We ran r2SCAN on ordered Na2.5Li1.5TiS4 (C2/c) and found that its valence-band hole effective mass at an angle of 8° to the reciprocal axis a* is 1.5 m_0, its effective mass of holes in the b direction is 5.2 m_0 and its mh at 8° to [001] is 8.7 m_0.
We ran r2SCAN on Mg2Ag2Au3 (C2/m) and found that its ρ × λ (worst axis) is 15.0 ×10⁻¹⁶ Ω m².
We ran r2SCAN on PdCu4Zn (C2/m) and found that its Pd 4d projected DOS at the Fermi level (states/eV per Pd atom) is 0.18, its Cu 3d projected DOS at the Fermi level (states/eV per Cu atom) is 0.083 and its Zn 3d projected DOS at the Fermi level (states/eV per Zn atom) is 0.006.
When Y5Ni2In4 (Pbam) is calculated with r2SCAN, the per-atom electron population of the occupied In(5p) states is 2.3 and the occupied In 5p band center relative to the Fermi level is -2.15 eV.
We ran r²SCAN+rVV10 on MgGa2S4 (R-3m) and found that its me* (DOS) is 0.24 m_0, its 300 K effective density of conduction-band states NC is 2.9e+18 cm⁻³, its spacing of the two lowest CBs is 0.44 eV, its effective mass of holes is 2.5 m_0, its hole DOS mass mdh is 5.8 m_0 and its VB effective density of states at 300 K is 3.5e+20 cm⁻³.
We ran r2SCAN on Ir2MoAl (P4/mmm) and found that its interband part of Im ε(ω) at a photon energy of 0.5 eV is 21, its interband part of Im ε(ω) at a photon energy of 0.75 eV is 18, its interband part of Im ε(ω) at a photon energy of 1 eV is 22, its interband part of Im ε(ω) at a photon energy of 1.25 eV is 22, its interband part of Im ε(ω) at a photon energy of 1.5 eV is 22 and its interband part of Im ε(ω) at a photon energy of 2 eV is 39.
When CuUSn2S5 (Cmc21) is calculated with r²SCAN+rVV10, the EFG tensor eigenvalue Vzz for Cu is -3.91 ×10²¹ V/m², the asymmetry parameter of the electric field gradient at Cu is 0.81, the Cu quadrupolar coupling constant CQ (absolute value) is 20.8 MHz and the frequency of the uppermost Cu NQR line is 11.5 MHz.
When NdUH2Br4 (P-6m2) is calculated with HSE06 (remark: 4f levels left out), the calculated energy band gap is 2.22 eV.
We ran r2SCAN on CaZrFe4Si4 (P4/mmm) and found that its calculated energy band gap is 0.00 eV.
When SrBiBS4 (P21/m) is calculated with r2SCAN, the electron effective mass along b is 0.29 m_0, the electron mass 15° off the ab-plane normal is 0.83 m_0 and the me* at 15° from a is 3.9 m_0.
We ran r2SCAN on RaGa2SiS6 (P1) and found that its atomic volume is 23.8 Å^3/atom.
When Mg6IrPd5 (Cmmm) is calculated with r2SCAN, the atomic volume is 15.4 Å^3/atom.